crystal; space group; system; method; remark; calculated band gap [eV]
C2N4O4Te3; C2/c; ε_[010] = +2.4%, uniaxial; HSE06+D3; -; 1.4
CoGaNi2O6; R3; (0001) in-plane biaxial strain of +1%; HSE06; -; 1.8
Cl10H6Pb4Si4; P-1; 1.5 GPa; HSE06+D3; -; 2.9
CuIO2Sr2; R-3m; under biaxial strain of -2.4% in the (0001) plane, other dimensions fixed; LDA; -; 2.4
MgS3Ti; C2/c; -; HSE06; -; 2.3
ordered GeSe0.5Te0.5; -; atomically thin sheet, strained +0.75% along both in-plane axes; GW (G0W0@r²SCAN); -; 1.1
CdMn3Se2Te2; R3m; 0.5 GPa; HSE06; "not the ground state; doubtful"; 0.9
As3BGa3N; Cm; -; PBEsol; -; 0.0